Relaxed structures from a DFT study of interstitial O in InAl3As4 (P-43m)

They can include metastable forms and reference structures, such as a clean host or a free molecule. Learned potentials proposed many of the starting structures, and made any amorphous part.

A periodic cell (Al18As24In6O, charge -2), relaxed in r2SCAN with forces of up to 0.14 eV/Å left:
49
Lattice="-5.7807 -5.7807 5.7807 -5.7807 5.7807 5.7807 -5.7807 0 -11.5614" pbc="T T T"
As -7.36 1.545 -7.266
As -9.968 -1.601 -7.159
In -5.714 0.061 -5.872
In -11.523 -0.043 -5.784
Al -8.711 2.907 -5.736
Al -8.4 -3.154 -5.364
As -10.316 -4.249 -4.259
As -7.276 -1.246 -4.284
As -10.12 1.547 -4.245
Al -11.665 -2.832 -2.854
Al -14.474 0.069 -2.857
Al -8.696 0.092 -2.857
Al -5.829 2.908 -2.864
Al -2.982 -0.014 -2.835
Al -11.566 2.972 -2.846
As -4.393 -1.608 -1.588
As -9.957 4.402 -1.614
As -10.036 -1.514 -1.521
As -13.045 1.526 -1.512
As -7.309 1.554 -1.439
As -7.309 -4.25 -1.248
In -11.549 -0.002 -0.004
In -5.77 -0.041 -0.034
In -0.117 -0.012 -0.005
Al -8.734 2.968 -0.005
Al -8.697 -2.824 0.112
As -10.093 -4.235 1.55
As -13.069 -1.515 1.499
As -1.585 -1.495 1.534
As -10.039 1.521 1.497
As -4.321 1.505 1.522
As -7.287 -1.44 1.586
O -13.197 1.621 1.638
As -7.334 4.279 1.569
Al -14.202 0.406 2.634
Al -11.974 2.623 2.622
Al -8.683 0.068 2.929
Al -5.819 2.893 2.925
Al -5.783 -2.83 2.979
Al -2.971 -0.013 2.954
As -7.359 -4.253 4.279
As -10.091 -1.467 4.301
As -7.293 1.521 4.351
Al -8.712 -2.869 5.814
Al -8.75 2.932 5.784
In -11.568 -0.014 5.895
As -7.353 -1.442 7.303
As -10.093 1.548 7.345
As -10.086 -1.472 10.079

A periodic cell (Al18As24In6O), relaxed in r2SCAN with forces of up to 0.22 eV/Å left:
49
Lattice="-5.7807 -5.7807 5.7807 -5.7807 5.7807 5.7807 -5.7807 0 -11.5614" pbc="T T T"
As -7.362 1.416 -7.419
Al -8.839 2.765 -6.011
Al -8.699 -2.862 -5.79
In -5.85 0.045 -5.809
As -10.099 -4.234 -4.291
As -7.321 -1.473 -4.289
As -10.1 1.52 -4.293
Al -11.622 -2.878 -2.879
Al -5.797 -2.826 -2.907
Al -8.714 0.023 -2.914
Al -2.923 0.047 -2.914
Al -11.608 2.907 -2.918
As -7.287 -4.184 -1.473
As -10.1 -1.473 -1.504
As -4.295 -1.46 -1.522
As -13.094 1.524 -1.497
As -7.324 1.543 -1.533
As -10.109 4.318 -1.535
Al -8.698 -2.821 0.014
In -5.826 0.027 -0.031
In -0.024 0.011 -0.018
In -11.434 0.184 -0.003
Al -8.663 2.991 -0.05
O -13.401 -2.015 0.41
As -10.099 -4.233 1.479
As -7.308 -1.465 1.509
As -4.325 1.525 1.472
As -9.973 1.653 1.521
As -7.311 4.362 1.45
As -12.748 -1.133 1.814
Al -2.951 -0.052 2.793
Al -5.865 2.92 2.81
Al -5.812 -2.867 2.891
Al -8.673 0.048 2.881
Al -11.481 -2.869 2.994
Al -14.518 0.133 2.967
As -4.393 4.285 4.175
As -7.317 -4.248 4.27
As -4.31 -1.49 4.264
As -10.008 -1.446 4.328
As -7.302 1.53 4.257
Al -8.7 2.906 5.739
Al -8.669 -2.869 5.807
In -5.818 0.01 5.774
In -11.544 0.073 5.785
As -7.314 4.262 7.226
As -7.312 -1.476 7.301
As -10.054 1.559 7.298
Al -8.705 0.01 8.682

A periodic cell (Al18As24In6O, charge +2), relaxed in r2SCAN with forces of up to 0.16 eV/Å left:
49
Lattice="-5.7807 -5.7807 5.7807 -5.7807 5.7807 5.7807 -5.7807 0 -11.5614" pbc="T T T"
Al -8.552 -0.09 -8.703
As -9.515 -2.078 -7.42
As -7.324 1.454 -7.237
Al -8.672 2.888 -5.797
In -5.825 -0.019 -5.715
In -11.723 0.127 -5.599
Al -8.523 -3.061 -5.255
As -10.004 1.485 -4.263
As -10.175 -4.346 -4.091
As -7.254 -1.429 -4.055
Al -11.484 3.048 -3.051
Al -2.89 -0.01 -2.905
Al -5.812 2.838 -2.87
Al -11.618 -2.896 -2.765
Al -5.774 -2.892 -2.765
Al -8.702 0.025 -2.741
As -13.52 1.916 -2.092
As -7.387 -4.261 -1.492
As -4.243 -1.491 -1.485
As -10.196 -1.408 -1.412
As -7.293 1.508 -1.418
As -10.119 4.204 -1.393
O -13.177 1.58 -0.301
In -5.761 -0.017 0.025
Al -8.728 -2.859 0.051
Al -8.685 2.843 0.084
In -11.636 0.022 0.265
As -10.081 -4.29 1.52
As -7.248 -1.521 1.522
As -7.289 4.247 1.532
As -13.17 -1.548 1.59
As -4.229 1.43 1.552
As -10.058 1.508 1.627
Al -5.727 -2.994 2.806
Al -8.679 -0.092 2.909
Al -5.735 2.872 2.861
Al -14.544 -0.062 3.007
As -7.283 -4.254 4.21
As -7.247 1.452 4.201
As -10.084 -1.57 4.278
In -5.732 -5.677 5.677
In -11.683 -0.079 5.672
Al -8.639 2.868 5.708
Al -8.697 -2.969 5.752
As -10.128 1.447 7.065
As -7.218 4.324 7.103
As -7.297 -1.603 7.276
Al -8.86 -0.099 8.451
As -10.046 -1.505 10.045

A periodic cell (Al18As24In6O, charge +1, atomic moments summing to 0.6 μB), relaxed in r2SCAN with forces of up to 0.46 eV/Å left:
49
Lattice="-5.7807 -5.7807 5.7807 -5.7807 5.7807 5.7807 -5.7807 0 -11.5614" pbc="T T T"
As -7.334 1.442 -7.42
Al -8.785 2.821 -6.013
Al -8.704 -2.853 -5.799
In -5.85 0.045 -5.816
As -10.114 -4.236 -4.327
As -13.063 -1.455 -4.274
As -7.316 -1.477 -4.307
As -10.074 1.553 -4.322
Al -11.603 -2.869 -2.908
Al -5.834 -2.83 -2.892
Al -8.705 0.034 -2.947
Al -2.933 0.038 -2.911
Al -11.607 2.909 -2.942
As -7.323 1.546 -1.554
As -10.058 -1.493 -1.53
As -4.311 -1.467 -1.532
As -13.116 1.532 -1.52
As -10.11 4.306 -1.544
As -7.301 -4.173 -1.438
In -11.469 0.136 -0.108
Al -8.696 2.945 -0.063
Al -8.693 -2.805 0.05
In -5.814 0.029 -0.032
In -0.038 -0.003 -0.041
O -13.365 -1.957 0.502
As -10.096 -4.249 1.468
As -7.3 -1.444 1.522
As -4.317 1.521 1.471
As -7.353 4.31 1.471
As -10.04 1.584 1.552
As -12.742 -1.113 1.938
Al -2.944 -0.041 2.801
Al -5.85 2.904 2.817
Al -5.814 -2.871 2.889
Al -8.669 0.03 2.914
Al -11.401 -2.897 3.034
Al -14.565 0.204 3.003
As -4.375 4.299 4.166
As -7.321 -4.255 4.261
As -4.307 -1.489 4.254
As -7.304 1.545 4.26
As -9.993 -1.444 4.375
In -5.799 0.028 5.745
Al -8.723 2.9 5.737
Al -8.64 -2.88 5.827
In -11.593 0.034 5.796
As -7.323 4.264 7.217
As -10.088 1.544 7.278
Al -8.712 0.016 8.642

A periodic cell (Al18As24In6O, charge +2), relaxed in r2SCAN with forces of up to 0.18 eV/Å left:
49
Lattice="-5.7807 -5.7807 5.7807 -5.7807 5.7807 5.7807 -5.7807 0 -11.5614" pbc="T T T"
As -7.357 -1.441 -9.866
Al -8.737 0.091 -8.575
As -7.323 1.509 -7.201
Al -8.726 -2.885 -5.757
In -5.795 -0.026 -5.75
Al -8.78 2.724 -5.67
In -11.409 -0.21 -5.468
As -10.117 -4.331 -4.33
As -7.292 -1.543 -4.27
As -10.03 1.42 -4.028
Al -2.867 -0.005 -2.952
Al -11.571 -2.971 -2.836
Al -8.571 -0.062 -2.778
Al -11.577 2.909 -2.805
As -4.216 -1.58 -1.632
As -7.276 -4.303 -1.549
As -10.03 -1.584 -1.51
As -7.199 1.536 -1.514
As -10.074 4.328 -1.535
As -13.065 1.504 -1.423
In -5.725 -0.095 -0.134
Al -8.709 2.895 -0.113
Al -8.657 -2.959 -0.015
In -11.547 -0.116 -0.014
In -0.131 -0.072 0.02
As -7.234 -1.539 1.418
As -4.233 1.434 1.353
As -10.051 1.492 1.397
As -7.33 4.297 1.354
As -10.052 -4.289 1.496
As -13.143 -1.53 1.468
Al -6.044 2.579 2.434
Al -8.463 0.154 2.682
Al -11.513 -2.835 2.836
Al -14.466 0.01 2.85
Al -11.558 2.813 2.823
Al -5.826 -2.875 2.914
O -7.196 1.383 3.238
As -9.889 -1.371 4.137
As -7.293 -4.304 4.245
As -4.322 -1.493 4.292
As -4.995 3.533 4.524
As -6.827 1.921 5.069
Al -8.7 -2.882 5.667
In -11.523 -0.05 5.655
Al -8.816 3.118 5.965
As -10.145 1.514 7.268
As -7.403 -1.618 7.38
Al -8.403 0.319 8.396

A periodic cell (Al18As24In6O, charge +1, atomic moments summing to 0.6 μB), relaxed in r2SCAN with forces of up to 0.33 eV/Å left:
49
Lattice="-5.7807 -5.7807 5.7807 -5.7807 5.7807 5.7807 -5.7807 0 -11.5614" pbc="T T T"
As -7.313 1.494 -7.315
In -5.793 0.026 -5.809
Al -8.716 2.852 -5.821
Al -8.787 -2.74 -5.637
As -10.073 -4.315 -4.301
As -10.088 1.465 -4.309
As -7.276 -1.434 -4.231
Al -11.4 3.048 -3
Al -11.601 -2.931 -2.943
Al -5.786 -2.877 -2.892
Al -8.685 0.04 -2.876
Al -2.909 -0.031 -2.923
Al -5.807 2.88 -2.926
O -13.283 0.359 -1.807
As -10.055 -1.548 -1.579
As -7.247 -4.261 -1.499
As -4.271 -1.528 -1.512
As -7.295 1.514 -1.515
As -9.99 4.362 -1.521
As -12.78 1.996 -1.221
Al -8.68 -2.911 -0.018
In -11.53 -0.148 -0.007
In -5.807 -0.034 -0.033
Al -8.662 2.91 -0.04
As -10.068 -4.282 1.488
As -13.126 -1.522 1.475
As -7.295 -1.537 1.48
As -1.523 -1.509 1.479
As -10.068 1.53 1.466
As -4.309 1.467 1.466
As -7.298 4.265 1.481
Al -5.848 2.817 2.843
Al -5.788 -2.927 2.874
Al -8.706 -0.055 2.855
Al -2.911 -0.004 2.865
Al -14.396 0.058 2.877
As -7.304 -4.319 4.224
As -10.092 -1.533 4.243
As -7.354 1.47 4.239
As -4.371 4.156 4.246
As -4.303 -1.498 4.252
Al -8.718 -2.97 5.7
In -5.791 5.755 5.715
In -11.529 -0.01 5.797
In -5.861 -0.023 5.754
Al -8.69 2.851 5.779
As -7.322 -1.627 7.178
As -10.001 1.462 7.346
Al -8.708 -0.243 8.625

A periodic cell (Al18As24In6O, charge +1, atomic moments summing to 0.5 μB), relaxed in r2SCAN with forces of up to 0.18 eV/Å left:
49
Lattice="-5.7807 -5.7807 5.7807 -5.7807 5.7807 5.7807 -5.7807 0 -11.5614" pbc="T T T"
As -7.299 1.481 -7.331
Al -8.699 -2.862 -5.862
In -5.764 -0.012 -5.856
In -11.565 -0.011 -5.77
Al -8.681 2.853 -5.827
As -10.092 -4.25 -4.384
As -7.318 -1.488 -4.355
As -10.057 1.511 -4.289
As -4.359 1.475 -4.233
Al -11.589 -2.927 -2.942
Al -2.979 -0.051 -2.872
Al -8.663 0.008 -2.927
Al -5.846 2.89 -2.88
Al -11.503 2.966 -2.919
Al -14.385 0.008 -2.846
As -10.048 -1.543 -1.587
As -9.914 4.418 -1.599
As -4.429 -1.664 -1.543
As -7.314 1.492 -1.505
As -13.001 1.557 -1.519
As -6.989 -3.968 -0.81
In -11.531 -0.029 -0.079
Al -8.682 2.924 -0.057
In -5.809 -0.038 -0.022
Al -8.861 -2.726 0.182
As -13.042 -1.544 1.41
As -10.037 1.487 1.427
As -1.528 -1.501 1.482
As -4.31 1.489 1.474
As -7.313 -1.448 1.587
As -7.345 4.232 1.553
Al -14.323 0.121 2.642
Al -11.778 2.661 2.659
Al -5.839 -2.914 2.929
Al -2.916 -0.003 2.85
Al -8.69 0.071 2.936
Al -5.787 2.857 2.905
O -13.049 1.366 3.132
As -10.075 -1.505 4.249
As -4.317 -1.488 4.234
As -7.355 -4.327 4.279
As -7.294 1.52 4.32
In -5.8 5.737 5.737
Al -8.699 -2.902 5.775
Al -8.713 2.875 5.795
In -11.387 -0.166 6.007
As -7.305 -1.514 7.269
As -10.013 1.519 7.402
As -10.042 -1.519 10.027

A periodic cell (Al18As24In6O), relaxed in r2SCAN with forces of up to 0.31 eV/Å left:
49
Lattice="-5.7807 -5.7807 5.7807 -5.7807 5.7807 5.7807 -5.7807 0 -11.5614" pbc="T T T"
Al -8.656 -0.051 -8.657
As -7.241 1.417 -7.282
Al -8.675 -2.928 -5.787
In -5.749 -0.076 -5.78
In -11.552 -0.045 -5.774
Al -8.452 2.756 -5.603
As -10.055 -4.325 -4.292
As -7.294 -1.54 -4.28
As -10.04 1.442 -4.258
As -13.066 -1.519 -4.236
Al -11.549 -2.935 -2.872
Al -8.665 -0.047 -2.868
Al -2.898 0.003 -2.914
Al -11.546 2.846 -2.898
Al -5.697 2.84 -2.794
As -4.281 -1.506 -1.564
As -7.319 -4.284 -1.526
As -10.062 -1.537 -1.494
As -13.082 1.476 -1.521
As -7.269 1.459 -1.483
As -10.039 4.224 -1.521
O -14.864 -1.696 -0.693
Al -8.68 -2.909 0.002
In -11.612 -0.069 0
In -5.764 -0.047 0.003
In -0.125 0.082 -0.002
Al -8.68 2.845 -0.01
As -10.058 -4.3 1.494
As -7.305 -1.51 1.498
As -10.078 1.465 1.484
As -4.25 1.459 1.507
As -7.31 4.265 1.475
As -12.943 -1.569 1.654
Al -5.842 2.804 2.808
Al -5.799 -2.88 2.874
Al -14.442 -0.055 2.877
Al -8.687 -0.013 2.885
Al -11.57 2.854 2.869
As -7.361 -4.21 4.251
As -10.033 -1.496 4.327
As -4.277 -1.545 4.274
As -7.284 1.467 4.277
Al -8.666 2.928 5.704
Al -8.681 -2.866 5.817
In -11.595 0.005 5.753
As -10.094 1.602 7.172
As -7.28 4.238 7.272
Al -8.695 0.128 8.516
As -10.362 -1.194 9.721

A periodic cell (Al18As24In6O), relaxed in r2SCAN with forces of up to 0.45 eV/Å left:
49
Lattice="-5.7807 -5.7807 5.7807 -5.7807 5.7807 5.7807 -5.7807 0 -11.5614" pbc="T T T"
As -7.271 1.473 -7.283
Al -8.672 -2.927 -5.815
In -5.762 -0.045 -5.797
Al -8.626 2.828 -5.728
As -10.042 -4.288 -4.278
As -7.28 -1.559 -4.334
As -13.044 -1.5 -4.267
As -10.088 1.459 -4.301
As -13.047 4.288 -4.29
Al -8.7 -0.092 -2.98
Al -11.557 -2.92 -2.893
Al -14.427 0.005 -2.898
Al -11.556 2.882 -2.913
Al -5.784 2.857 -2.878
Al -2.933 0.106 -2.783
As -7.307 1.381 -1.632
As -7.294 -4.282 -1.518
As -10.053 -1.547 -1.516
As -4.281 -1.527 -1.522
As -13.049 1.492 -1.523
As -10.042 4.232 -1.523
As -15.708 -1.5 -1.417
Al -8.789 2.624 -0.127
Al -8.668 -2.908 0.003
In -11.636 -0.107 -0.033
In -17.307 -0.012 -0.004
In -5.808 -0.006 -0.029
O -7.679 3.195 1.041
As -10.07 -4.283 1.493
As -13.078 -1.56 1.544
As -7.291 -1.511 1.498
As -10.178 1.384 1.477
As -4.295 1.498 1.49
As -6.946 4.614 1.853
Al -5.769 -2.879 2.872
Al -14.454 -0.025 2.888
Al -8.697 -0.007 2.858
Al -2.89 -0.001 2.874
Al -11.572 2.862 2.859
Al -5.642 2.906 3.011
As -7.3 1.523 4.225
As -7.249 -4.223 4.329
As -10.043 -1.539 4.277
As -4.267 -1.509 4.262
In -5.811 -0.007 5.726
In -11.466 0.083 5.718
Al -8.662 -2.874 5.825
Al -8.633 2.911 5.762
As -10.004 1.548 7.281

A periodic cell (Al18As24In6O), relaxed in r2SCAN with forces of up to 0.26 eV/Å left:
49
Lattice="-5.7807 -5.7807 5.7807 -5.7807 5.7807 5.7807 -5.7807 0 -11.5614" pbc="T T T"
As -7.298 -1.483 -10.001
Al -8.684 0.028 -8.641
As -7.291 1.483 -7.243
Al -8.701 -2.908 -5.787
In -5.791 -0.038 -5.762
Al -8.707 2.899 -5.807
In -11.467 -0.144 -5.593
As -10.083 -4.317 -4.308
As -7.313 -1.532 -4.269
As -13.104 -1.565 -4.213
As -10.01 1.508 -4.209
Al -11.572 -2.951 -2.88
Al -8.623 0.01 -2.852
Al -2.881 -0.024 -2.903
Al -11.573 2.876 -2.869
Al -14.477 -0.019 -2.846
As -4.278 -1.561 -1.555
As -7.282 -4.34 -1.527
As -10.048 -1.536 -1.534
As -13.086 1.502 -1.51
As -7.231 1.529 -1.492
As -10.066 4.287 -1.528
Al -8.687 -2.961 -0.05
In -11.592 -0.05 -0.052
In -5.75 -0.047 -0.033
Al -8.693 2.898 -0.038
As -7.276 -1.594 1.407
As -10.114 1.502 1.412
As -10.058 -4.302 1.504
As -13.071 -1.53 1.486
As -4.289 1.476 1.487
As -7.304 4.238 1.49
Al -8.573 0.061 2.639
Al -6.002 2.628 2.836
Al -5.859 -2.922 2.923
Al -11.504 -2.849 2.887
Al -14.457 -0.018 2.85
Al -11.589 2.839 2.864
O -7.299 1.246 3.066
As -9.93 -1.407 4.219
As -4.32 4.189 4.173
As -7.325 -4.313 4.311
As -4.31 -1.515 4.258
As -6.991 1.832 4.908
In -5.766 5.692 5.725
Al -8.691 -2.89 5.781
In -11.544 -0.052 5.772
Al -8.851 2.972 5.953
As -10.138 1.471 7.36

A periodic cell (Al18As24In6O, charge +1, atomic moments summing to 0.5 μB), relaxed in r2SCAN with forces of up to 0.23 eV/Å left:
49
Lattice="-5.7807 -5.7807 5.7807 -5.7807 5.7807 5.7807 -5.7807 0 -11.5614" pbc="T T T"
As -7.314 -1.476 -9.963
Al -8.687 0.045 -8.613
As -7.292 1.501 -7.234
Al -8.699 -2.92 -5.777
In -5.785 -0.03 -5.76
Al -8.705 2.855 -5.753
In -11.399 -0.167 -5.552
As -10.089 -4.313 -4.299
As -7.305 -1.533 -4.28
As -10.007 1.494 -4.153
Al -11.564 -2.942 -2.87
Al -2.88 -0.02 -2.916
Al -8.603 -0.014 -2.834
Al -11.611 2.845 -2.846
As -4.271 -1.565 -1.578
As -7.294 -4.323 -1.535
As -10.044 -1.537 -1.521
As -13.134 1.44 -1.496
As -7.222 1.535 -1.501
As -10.097 4.277 -1.538
In -5.747 -0.048 -0.065
Al -8.704 2.898 -0.07
Al -8.68 -2.949 -0.036
In -11.583 -0.059 -0.033
As -7.257 -1.567 1.417
As -10.09 1.505 1.411
As -4.248 1.469 1.442
As -7.316 4.266 1.434
As -10.052 -4.295 1.502
As -13.081 -1.523 1.498
Al -8.538 0.095 2.655
Al -6.008 2.622 2.665
Al -11.589 2.831 2.847
Al -5.844 -2.913 2.91
Al -11.499 -2.845 2.874
Al -14.473 -0.021 2.86
O -7.268 1.316 3.138
As -9.915 -1.392 4.194
As -4.412 4.103 4.247
As -7.309 -4.318 4.285
As -4.298 -1.524 4.259
As -6.966 1.839 4.969
Al -8.676 -2.881 5.73
In -11.54 -0.036 5.721
In -5.807 5.716 5.772
Al -8.861 3.034 5.967
As -7.34 -1.571 7.337
As -10.134 1.458 7.336
Al -8.748 -0.068 8.688

A periodic cell (Al18As24In6O, charge +1, atomic moments summing to 0.6 μB), relaxed in r2SCAN with forces of up to 0.32 eV/Å left:
49
Lattice="-5.7807 -5.7807 5.7807 -5.7807 5.7807 5.7807 -5.7807 0 -11.5614" pbc="T T T"
As -7.342 1.483 -7.319
Al -8.686 -2.944 -5.835
In -5.832 0 -5.811
Al -8.66 2.866 -5.762
In -11.5 0.002 -5.739
As -7.275 -1.599 -4.36
As -10.063 -4.298 -4.301
As -13.044 4.254 -4.28
As -9.96 1.468 -4.188
Al -11.613 -2.954 -2.93
Al -8.663 -0.235 -2.899
Al -11.533 2.866 -2.887
Al -2.882 0.057 -2.847
O -7.556 0.361 -1.654
As -4.253 -1.532 -1.555
As -7.284 -4.27 -1.513
As -10.131 -1.623 -1.527
As -15.804 -1.521 -1.495
As -13.056 1.484 -1.538
As -10.05 4.297 -1.509
As -6.972 2.029 -1.209
In -11.534 -0.007 -0.061
Al -8.695 -2.915 -0.018
In -5.78 -0.148 -0.014
Al -8.745 3.07 0.171
As -10.063 -4.311 1.485
As -13.057 -1.478 1.487
As -7.326 -1.525 1.511
As -10.038 1.482 1.492
As -4.286 1.527 1.474
As -7.25 4.373 1.583
Al -11.384 -2.724 2.773
Al -5.784 -2.897 2.885
Al -14.446 0.016 2.883
Al -2.911 -0.049 2.862
Al -8.596 0.065 2.9
Al -11.566 2.858 2.855
Al -5.764 2.913 2.907
As -7.28 -4.252 4.298
As -4.287 -1.519 4.263
As -9.979 -1.416 4.274
As -7.223 1.526 4.305
Al -8.655 -2.859 5.768
In -11.547 0.039 5.772
Al -8.652 2.884 5.785
In -5.78 5.758 5.762
As -7.284 -1.5 7.281
As -10.045 1.517 7.288
Al -8.667 -0.011 8.661

A periodic cell (Al18As24In6O, charge +1, atomic moments summing to 0.6 μB), relaxed in r2SCAN with forces of up to 0.31 eV/Å left:
49
Lattice="-5.7807 -5.7807 5.7807 -5.7807 5.7807 5.7807 -5.7807 0 -11.5614" pbc="T T T"
As -7.313 1.464 -7.35
As -10.04 -1.502 -7.292
Al -8.731 2.804 -5.875
Al -8.685 -2.921 -5.793
In -5.811 -0.027 -5.844
As -10.103 -4.292 -4.32
As -7.299 -1.531 -4.278
As -10.092 1.463 -4.311
Al -5.6 -2.737 -2.966
Al -11.59 -2.917 -2.92
Al -8.696 -0.013 -2.915
Al -2.854 0.075 -2.932
Al -11.628 2.815 -2.934
Al -5.85 2.87 -2.942
As -10.161 4.177 -1.551
As -10.071 -1.527 -1.531
As -4.189 -1.403 -1.516
As -13.116 1.464 -1.526
As -7.318 1.492 -1.538
As -6.957 -3.852 -1.197
Al -8.712 2.873 -0.065
In -11.623 -0.037 -0.012
In -5.794 0.027 -0.035
Al -8.753 -2.758 0.145
As -13.13 -1.628 1.38
As -10.102 -4.296 1.474
As -10.073 1.485 1.462
As -4.297 1.512 1.474
As -7.341 4.283 1.452
As -7.274 -1.425 1.551
Al -14.626 -0.218 2.706
Al -2.914 -0.017 2.839
Al -5.82 2.885 2.842
Al -5.778 -2.846 2.902
Al -8.691 0.05 2.901
O -13.484 0.657 3.641
As -7.281 -4.234 4.243
As -10.089 -1.514 4.204
As -4.324 4.251 4.226
As -7.3 1.519 4.266
Al -8.7 -2.893 5.747
In -5.809 -0.028 5.749
Al -8.65 2.922 5.745
In -5.816 5.764 5.728
In -11.437 -0.093 5.878
As -7.315 -1.524 7.254
As -10.026 1.572 7.298
As -7.295 4.269 7.262
Al -8.692 -0.045 8.657

A periodic cell (Al18As24In6O), relaxed in r2SCAN with forces of up to 0.38 eV/Å left:
49
Lattice="-5.7807 -5.7807 5.7807 -5.7807 5.7807 5.7807 -5.7807 0 -11.5614" pbc="T T T"
Al -8.534 0.161 -8.669
As -7.199 1.63 -7.259
As -9.739 -1.15 -6.98
In -5.797 0.015 -5.771
Al -8.678 2.937 -5.776
Al -8.619 -2.951 -5.704
In -11.568 0.129 -5.649
As -10.101 -4.295 -4.282
As -7.293 -1.477 -4.247
As -10.041 1.625 -4.189
Al -5.801 -2.888 -2.879
Al -11.553 -2.815 -2.942
Al -2.943 -0.025 -2.884
Al -8.653 0.066 -2.875
Al -5.802 2.894 -2.897
Al -11.591 2.952 -2.835
As -10.079 -1.445 -1.578
As -7.318 -4.283 -1.523
As -4.312 -1.52 -1.486
As -13.084 1.49 -1.514
As -7.257 1.518 -1.466
As -10.063 4.301 -1.47
Al -8.796 -2.916 -0.104
In -11.561 0.006 -0.004
In -5.806 -0.045 0.05
In -0.038 -0.02 -0.018
Al -8.684 2.887 0.011
As -7.47 -1.536 1.372
As -10.085 -4.276 1.508
As -13.069 -1.48 1.505
As -1.545 -1.5 1.518
As -10.077 1.514 1.515
As -4.297 1.502 1.515
As -7.315 4.274 1.515
Al -6.013 -2.987 2.693
Al -14.477 -0.002 2.885
Al -8.689 -0.017 2.876
Al -5.806 2.886 2.896
O -5.178 -1.648 3.364
As -7.351 -4.318 4.275
As -10.086 -1.506 4.256
As -7.292 1.487 4.279
As -4.298 4.275 4.269
Al -8.722 -2.898 5.755
In -11.602 -0.027 5.757
Al -8.704 2.87 5.784
As -7.323 -1.495 7.244
As -10.099 1.468 7.26
Al -8.705 -0.007 8.655

A periodic cell (Al18As24In6O), relaxed in r2SCAN with forces of up to 0.25 eV/Å left:
49
Lattice="-5.7807 -5.7807 5.7807 -5.7807 5.7807 5.7807 -5.7807 0 -11.5614" pbc="T T T"
As -7.286 -1.497 -10.052
As -7.305 1.476 -7.288
As -10.051 4.261 -7.272
Al -8.681 -2.912 -5.786
In -5.831 -0.058 -5.8
Al -8.679 2.846 -5.776
As -10.066 -4.29 -4.274
As -7.342 -1.517 -4.266
As -10.072 1.46 -4.278
As -13.005 -1.496 -4.234
As -4.352 1.409 -4.247
Al -5.863 -2.886 -2.879
Al -14.45 -0.015 -2.882
Al -8.696 -0.027 -2.86
Al -11.584 2.854 -2.907
Al -5.807 2.885 -2.919
Al -11.513 -2.91 -2.825
Al -2.945 -0.041 -2.845
As -4.326 -1.555 -1.466
As -13.06 1.473 -1.495
As -7.329 1.546 -1.528
As -10.082 4.244 -1.523
As -9.937 -1.585 -1.374
In -5.689 0.169 -0.094
In -11.541 -0.039 -0.011
Al -8.695 2.906 0.015
Al -8.573 -3.157 0.091
O -7.302 -2.731 1.273
As -13.076 -1.528 1.47
As -10.139 1.566 1.502
As -4.222 1.565 1.529
As -7.312 4.275 1.525
As -6.997 -0.9 1.88
Al -5.984 -2.963 2.67
Al -14.487 -0.058 2.844
Al -2.924 -0.05 2.916
Al -5.788 2.906 2.898
Al -8.85 0.162 3.011
As -4.301 -1.645 4.214
As -13.069 1.383 4.217
As -7.321 -4.29 4.266
As -10.052 -1.559 4.272
As -7.278 1.537 4.326
In -5.731 -0.074 5.723
In -5.787 -5.777 5.765
Al -8.602 -2.868 5.812
In -11.556 -0.055 5.771
Al -8.681 2.891 5.833
As -10.066 1.463 7.274

A periodic cell (Al36As48In12O, charge -2), relaxed in r2SCAN:
97
Lattice="5.7807 11.5614 5.7807 5.7807 5.7807 -11.5614 -5.7807 11.5614 -5.7807" pbc="T T T"
As 1.291 18.857 -15.829
Al 0.074 14.482 -14.434
As 1.66 15.919 -13.22
As 4.283 24.655 -13.043
As 4.263 18.868 -12.853
In 0.096 17.288 -11.653
Al 2.904 8.672 -11.571
In 0.019 11.583 -11.571
Al -2.871 14.458 -11.552
Al 2.876 14.485 -11.633
In 5.812 17.326 -11.512
Al 2.868 20.264 -11.483
As 4.281 10.091 -10.095
As 1.527 13.099 -10.079
As 7.261 13.086 -10.07
As 4.261 15.826 -10.058
As -1.469 15.866 -10.096
As 1.478 18.844 -10.037
As 4.294 21.66 -10.042
Al 2.901 5.775 -8.661
Al 5.708 8.697 -8.653
Al -2.864 11.556 -8.687
Al 2.892 11.561 -8.709
Al 8.653 11.632 -8.654
Al -0.004 14.453 -8.702
Al 5.767 14.453 -8.688
Al 2.884 17.337 -8.678
Al 5.791 20.237 -8.684
Al 2.914 23.142 -8.657
As 4.267 7.275 -7.256
As 1.553 10.013 -7.329
As 7.295 10.052 -7.295
As -1.469 13.043 -7.347
As 4.273 13.067 -7.307
As 1.502 15.832 -7.284
As 7.295 15.828 -7.3
As 4.28 18.85 -7.306
As 1.51 21.624 -7.289
As 7.296 21.624 -7.296
As 4.294 24.661 -7.293
In -0.007 5.797 -5.779
Al 2.886 8.645 -5.767
In 0.038 11.534 -5.822
In 5.781 11.559 -5.798
Al 2.907 14.442 -5.782
Al 8.676 14.454 -5.762
In 5.792 17.343 -5.797
In 11.507 17.317 -5.812
In 0.037 17.422 -5.816
Al 2.91 20.237 -5.787
Al -2.582 14.151 -5.399
As 1.52 7.264 -4.251
As -1.463 10.007 -4.322
As 4.282 10.056 -4.286
As 1.56 13.038 -4.31
As 7.286 13.058 -4.274
As 4.291 15.843 -4.289
As 10.054 15.818 -4.258
As -1.499 16.061 -4.279
As 7.307 18.833 -4.29
As 1.549 18.867 -4.263
As 4.306 21.614 -4.298
O -1.588 13.148 -4.192
Al -2.59 11.938 -3.19
Al -0.382 14.151 -3.197
Al 0.063 2.932 -2.86
Al 2.877 5.714 -2.863
Al -2.865 5.779 -2.912
Al -0.006 8.65 -2.904
Al 5.768 8.672 -2.891
Al 2.905 11.564 -2.903
Al 5.784 14.449 -2.895
Al 2.851 17.273 -2.861
Al 0.014 20.234 -2.888
Al 5.798 20.21 -2.904
As 1.41 15.702 -1.64
As -1.486 7.266 -1.504
As 4.25 7.307 -1.531
As 1.501 10.062 -1.52
As 4.275 13.077 -1.51
As 7.282 15.836 -1.499
As 4.263 18.83 -1.542
As 1.523 21.622 -1.504
As 1.656 4.136 -1.425
In 0.089 5.714 -0.079
Al 2.858 14.499 -0.052
In 0.058 17.278 -0.079
Al 2.884 8.676 -0.004
In 5.788 11.582 -0.003
Al 2.909 20.207 0
As 4.291 10.055 1.494
As 1.54 13.082 1.509
As 7.301 13.067 1.504
As 4.29 15.82 1.493
As 1.503 18.818 1.481
Al 2.905 11.565 2.88
As 4.274 13.084 4.24
